compound & case & functional & remark & intra-adsorbate H–H bond length [angstrom] \\
\hline
H$_{2}$ on Al-precovered (14.9 nm⁻²), Al-terminated RuAl(100) & A = 1.07 nm² & rev-vdW-DF2 & the layer is metastable & 0.75 \\